| formula | case | functional | remark | maximum depth d_max of Ar below the topmost host atom (negative above it) [Å] | closest approach d_min of the incident particle to any F atom [Å] | closest approach d_min of the incident particle to any H atom [Å] | closest approach d_min of the incident particle to any O atom [Å] |
|---|---|---|---|---|---|---|---|
| α-quartz SiO2(0001) with 9.7 geminal silanols per nm², after adding 5.6 HF per nm² | one impact of a neutral 25 eV Ar atom, incident along the normal, aimed at a point 0.1 Å from the highest Si atom, on a line that passes 0.63 Å from O 3.1 Å above the top and 0.63 Å from H 2.6 Å above the top, slab at 0 K | r²SCAN molecular dynamics | one trajectory, not a mean | -1.21 | 2.49 | 1.70 | 1.69 |